First-principles data

rVV10 predicts that a two-dimensional structure of PtTe2 in No. 12 (1L) has an ionization potential (IP) of 4.9 eV. SevenNet-l3i5 (machine-learned potential) predicts that neutral Mo on the Pt site (Mo_Pt) in TiMo5PtAl in No. 25 (32-atom cell, chemical potentials of the pure elements) has a defect formation enthalpy ΔH_f of 1.0 eV. GGA-PBEsol predicts that a (1 1 0)-oriented surface of Rh4PtAl5 in No. 123 (8.3 Å slab) has a density of electronic states g(E) within roughly 0.2 eV on either side of the Fermi level of 0.460 states/eV per atom. vdW-DF-cx predicts that the neutral W vacancy (V_W) in Ta3W2Fe in No. 123 (24-atom cell, chemical potentials of the pure elements) (remark: doubtful: it includes the strain energy of another functional's geometry) has a defect formation enthalpy ΔH_f of 3.2 eV. MACE-MPA-0 (machine-learned potential) predicts that a (0 1 0)-oriented surface of LuYO4 in No. 8 (7.3 Å slab) has a surface energy of 1.2 J m⁻². HSE06 predicts that a neutral native Hg interstitial (Hg_i) in AcHgO6I in No. 149 (27-atom cell, chemical potentials of the pure elements) (remark: doubtful: it includes the strain energy of another functional's geometry) has a defect formation enthalpy ΔH_f of 2.7 eV. r²SCAN gives Ca2Ni3CuGa4 in No. 115 a density of electronic states g(E) within roughly 0.4 eV on either side of the Fermi level of 0.533 states/eV per atom. r²SCAN gives Cl substituting for Se (next to 3 Ta) in a sheet of TaMoSe4 (1 in 24) a substitution energy E_sub of -0.6 eV.